Task: estimate the r2SCAN result for SrGa₄ (I4/mmm, tetragonal).
Answer: resistivity at 300 K (a) 14 μΩ cm and resistivity at 300 K (c) 45 μΩ cm